B3LYP-D4/C-PCM with 12 explicit outer waters run on aqueous-phase [In(OH)3(H2O)3], octahedral, S = 0 finished: average In–O(hydroxide) bond length = 2.135 Å, mean In–O(water) bond distance = 2.292 Å, average hydrogen-bond number ⟨NHB⟩ (donor: solute, acceptor: outer waters) = 8.5, mean number of H-bonds accepted by the solute from the outer waters = 7